Simulation summary

| Formula | Symmetry | Functional | Result |
|---|---|---|---|
| MnMg2F6 | P42/mnm, #136 | HSE | calculated Eg 5.48 eV |
| Cs2IrCl5F | I4mm | HSE | calculated Eg 1.50 eV |
| Sr2RbSbO5 | Immm, #71 | r²SCAN | valence-band separation Ev1 − Ev2 0.11 eV |
| NbAgBa3S6 | R-3c, #167 | r²SCAN+rVV10 | valence-band separation Ev1 − Ev2 0.00 eV |